MnFe2Ge3 (001) (space group Cmmm) was studied in r²SCAN (remark: on the MnFe2Ge side of (001), N next to Mn, H to Fe and Mn), where its dissociation barrier of adsorbed NH3 (r2SCAN) equals 0.97 eV, its dissociative adsorption barrier of gas-phase NH3 (r2SCAN) equals 0.41 eV and its energy of the NH3 dissociation transition state with the r2SCAN functional equals 0.41 eV. Within r²SCAN, La4Au3Ge (001) (space group Pmm2) (remark: on the first side of (001), N next to La, H to Au and La) is found to have a dissociation barrier of adsorbed NH3 (r2SCAN) of 0.67 eV, a final-state energy for NH3 dissociation onto adjacent sites (r2SCAN) of -1.34 eV and an energy of the NH3 dissociation transition state with the r2SCAN functional of -0.067 eV. Nb3SiC (130) (space group Cmcm) was studied in r²SCAN (remark: on (130), next to Nb), where its dissociation barrier of adsorbed NH3 (r2SCAN) equals 0.99 eV, its final-state energy for NH3 dissociation onto adjacent sites (r2SCAN) equals -1.28 eV and its energy of the NH3 dissociation transition state with the r2SCAN functional equals -0.086 eV. HgPb26 (111) (space group Fm-3m) was studied in r²SCAN (remark: on the Pb side of (111), next to Pb), where its dissociation barrier of adsorbed NH3 (r2SCAN) equals 2.00 eV, its dissociative adsorption barrier of gas-phase NH3 (r2SCAN) equals 1.76 eV, its final-state energy for NH3 dissociation onto adjacent sites (r2SCAN) equals 0.99 eV and its energy of the NH3 dissociation transition state with the r2SCAN functional equals 1.758 eV. Within r²SCAN, Y3P2Te (10-12) (space group P-3m1) (remark: on (10−12), N next to Y, H to P and Y) is found to have a dissociation barrier of adsorbed NH3 (r2SCAN) of 1.32 eV, a dissociative adsorption barrier of gas-phase NH3 (r2SCAN) of 0.26 eV, a final-state energy for NH3 dissociation onto adjacent sites (r2SCAN) of 0.04 eV and an energy of the NH3 dissociation transition state with the r2SCAN functional of 0.257 eV. Within r²SCAN, La2Al2Sn (010) (space group Cmcm) (remark: on (010), N next to La, H to La and Sn) is found to have a dissociation barrier of adsorbed NH3 (r2SCAN) of 0.94 eV, a dissociative adsorption barrier of gas-phase NH3 (r2SCAN) of 0.30 eV and an energy of the NH3 dissociation transition state with the r2SCAN functional of 0.301 eV. The (102) surface of MnCuAl2 (space group P4/mmm) was studied in r²SCAN (remark: on (102), N next to Al, H to Mn), where its dissociation barrier of adsorbed NH3 (r2SCAN) equals 1.08 eV, its dissociative adsorption barrier of gas-phase NH3 (r2SCAN) equals 0.45 eV and its energy of the NH3 dissociation transition state with the r2SCAN functional equals 0.446 eV. Within r²SCAN, the (10-11) surface of Sc4SbS3 (space group P63/mmc) (remark: on the first side of (10−11), next to Sc) is found to have a dissociation barrier of adsorbed NH3 (r2SCAN) of 0.52 eV, a final-state energy for NH3 dissociation onto adjacent sites (r2SCAN) of -3.33 eV and an energy of the NH3 dissociation transition state with the r2SCAN functional of -0.762 eV. Within r²SCAN, ZrFe2P12 (10-1) (space group C2/c) (remark: on (10−1), next to P) is found to have a dissociation barrier of adsorbed NH3 (r2SCAN) of 0.74 eV, a final-state energy for NH3 dissociation onto adjacent sites (r2SCAN) of -0.62 eV and an energy of the NH3 dissociation transition state with the r2SCAN functional of -0.079 eV. Within r²SCAN, Zr6Cu7Zn16 (100) (space group Fm-3m) (remark: on (100), N next to Zr, H to Cu and Zr) is found to have a dissociation barrier of adsorbed NH3 (r2SCAN) of 0.91 eV and an energy of the NH3 dissociation transition state with the r2SCAN functional of -0.175 eV. Th4Si3S (201) (space group Cmmm) was studied in r²SCAN (remark: on (201), N next to Th, H to Si and Th), where its dissociation barrier of adsorbed NH3 (r2SCAN) equals 0.92 eV, its energy of the NH3 dissociation transition state with the r2SCAN functional equals -0.136 eV and its final-state energy for NH3 dissociation onto adjacent sites (r2SCAN) equals -0.97 eV. The (010) surface of Sr3Tl2Sn (space group Cmmm) was studied in r²SCAN (remark: on (010), N next to Sr, H to Sr and Tl), where its dissociation barrier of adsorbed NH3 (r2SCAN) equals 1.11 eV, its dissociative adsorption barrier of gas-phase NH3 (r2SCAN) equals 0.42 eV, its final-state energy for NH3 dissociation onto adjacent sites (r2SCAN) equals -0.71 eV and its energy of the NH3 dissociation transition state with the r2SCAN functional equals 0.423 eV.